Formula & Functional & Theoretical smallest direct gap [eV] \\
\hline
2H-Si0.5Ge0.5 & PBEsol & 0.388 \\